DFT results

Task: estimate the DFT (r2SCAN) result for an added Bi atom in a-Si3N4 (q = 0, ensemble mean over amorphous models, lowest-energy site in each) (remark: this method missed its lab check; a learned potential made the glass; the guest binds to a flaw of the glass in some cells; charge or spin leaves the guest in some cells).
Answer: d_min(Bi–X), X = any neighbouring atom 2.33 Å